Calculated properties

When CdRu₂Y₃ (P4/mmm, No. 123) (cell parameters taken from Y₃Ru₂In) is calculated with r²SCAN, the density of states within about 0.2 eV of the Fermi level is 0.633 states/eV per atom, the Drude plasma energy (mean over directions) is 4.916 eV, the Drude plasma energy (in the basal plane) is 4.984 eV, the Drude plasma energy (along c) is 4.778 eV, the resistivity times mean free path, ρλ (mean over directions) is 12.24 10⁻¹⁶ Ω m² and the resistivity times mean free path, ρλ (in the basal plane) is 11.67 10⁻¹⁶ Ω m².
When pyrite-type GeN2 (Pa-3) (+1.5% biaxial strain in the (001) plane) is calculated with PBEsol, the energy relative to the unstrained cell is 6.654 meV/atom and the mean in-plane stress, positive in tension is 7.987 GPa.